With PBEsol on r2SCAN+rVV10 geometries, we obtain for a free-standing (010) slab of polar orthorhombic (Pca21) Hf₀.₅Zr₀.₅O₂ with 6 cation layers (polar axis along c, alternating Hf and Zr planes, 2 HCl adsorbed per 27 Å² surface cell on each side) (remark: not checked against measurements; sensitive to the arrangement of H) an absolute electrostatic potential energy difference between the vacuum regions on either side of the slab of 0.00 eV.

Calculations on an unsupported 6-cation-layer ZrO₂ (001) slab cleaved from the tetragonal P42/nmc phase (H₂O adsorbed on both surfaces at 2 per 26 Å² each, indexed to lattice parameters 3.6, 3.6 and 5.2 Å) with HSE06 on r2SCAN+rVV10 geometries (remark: not checked against measurements; the film left that phase as it relaxed, and what it became depends on the search; sensitive to the arrangement of H) yield an absolute electrostatic potential energy difference between the vacuum regions on either side of the slab of 0.00 eV.

With r2SCAN+rVV10, we obtain for a free-standing slab model of the anatase (I41/amd) TiO₂ (112) surface containing 6 cation layers (H₂O adsorbed on both faces, 1 per 29 Å² on each) (remark: not checked against measurements; sensitive to the arrangement of H) an absolute electrostatic potential energy difference between the vacuum regions on either side of the slab of 0.00 eV and a shift in bulk-based ionization potential from the bare-slab value (averaged over both surfaces) of -0.83 eV.

Calculations on an unsupported w-AlN(101̄0) film (P6_3mc, 6 cation layers) (2×1 supercell, 4 H₂O adsorbed on each surface per 31 Å² cell) with r2SCAN on r2SCAN+rVV10 geometries (remark: not checked against measurements; sensitive to the arrangement of H) yield an absolute electrostatic potential energy difference between the vacuum regions on either side of the slab of 0.00 eV.

Calculations on a free-standing (01-11) film of 6 cation layers cut from hexagonal (P-3m1) La2O3 (indices based on a 3.9 × 3.9 × 6.1 Å unit cell, 2×1 supercell, coverage of 3 HCl per 55 Å² on each side) with r2SCAN on r2SCAN+rVV10 geometries (remark: not checked against measurements; sensitive to the arrangement of H) yield an absolute electrostatic potential energy difference between the vacuum regions on either side of the slab of 0.04 eV.

With PBEsol on r2SCAN+rVV10 geometries, we obtain for a free-standing (110) slab of polar orthorhombic (Pca21) HfO₂ with 8 cation layers (P ∥ c, 1 HF(ads) per face, 36 Å² cell) (remark: not checked against measurements; sensitive to the arrangement of H) an absolute electrostatic potential energy difference between the vacuum regions on either side of the slab of 0.01 eV.

With PBEsol on r2SCAN+rVV10 geometries, we obtain for a free-standing (010) film of 10 cation layers cut from β (C2/m) Ga2O3 (indexed on a 12.2 × 3.0 × 5.8 Å cell, with 3 × (O replaced by NH) on each face per 69 Å² cell) (remark: not checked against measurements; sensitive to the arrangement of H) an absolute electrostatic potential energy difference between the vacuum regions on either side of the slab of 0.00 eV.

Calculations on a substrate-free alpha-Al₂O₃ film (R3̄c corundum) with (101̄0) orientation and 12 layers of cations (indexed with a = 4.8 Å, b = 4.8 Å, c = 13.0 Å, 3 × (O → NH) per 62 Å² on each surface) with PBEsol on r2SCAN+rVV10 geometries (remark: not checked against measurements; sensitive to the arrangement of H) yield an absolute electrostatic potential energy difference between the vacuum regions on either side of the slab of 0.00 eV.

With HSE06 on r2SCAN+rVV10 geometries, we obtain for a free-standing (100) film of 6 cation layers cut from cubic (fluorite, Fm-3m) CeO2 (with 3 H2O taken up on each face per 29 Å² cell) (remark: not checked against measurements; some molecules are loosely bound and turn easily; sensitive to the arrangement of H) an absolute electrostatic potential energy difference between the vacuum regions on either side of the slab of 0.29 eV and a shift in bulk-based ionization potential from the bare-slab value (averaged over both surfaces) of -0.69 eV.

With r2SCAN on r2SCAN+rVV10 geometries, we obtain for a free-standing (11-20) film of 10 cation layers cut from wurtzite (P63mc) ZnO (with 1 HCl taken up on each face per 29 Å² cell) (remark: not checked against measurements; sensitive to the arrangement of H) an absolute electrostatic potential energy difference between the vacuum regions on either side of the slab of 0.00 eV.

With r2SCAN+rVV10, we obtain for an unsupported w-GaN(101̄0) film (P6_3mc, 6 cation layers) (2×1 supercell, 1 H₂O adsorbed on each surface per 33 Å² cell) (remark: not checked against measurements; sensitive to the arrangement of H) an absolute electrostatic potential energy difference between the vacuum regions on either side of the slab of 0.00 eV and a shift in bulk-based ionization potential from the bare-slab value (averaged over both surfaces) of -1.53 eV.